Computed values

a free-standing (001) film of 6 cation layers cut from monoclinic (P21/c) Hf0.5Zr0.5O2, Hf and Zr in alternate planes, with 4 H2O taken up on each face per 27 Å² cell by one-shot HSE06 on r2SCAN+rVV10 orbitals and geometries (remark: not checked against measurements; some molecules are loosely bound and turn easily; sensitive to the arrangement of H) → change in ionisation energy from the bare film (from the bulk band edge, mean of both faces) -0.90 eV
a free-standing (011) film of 8 cation layers cut from monoclinic (P21/c) HfO2, with 1 × (3 O replaced by 2 N) on each face per 37 Å² cell by HSE06 on r2SCAN+rVV10 geometries (remark: not checked against measurements) → change in ionisation energy from the bare film (from the bulk band edge, mean of both faces) -1.10 eV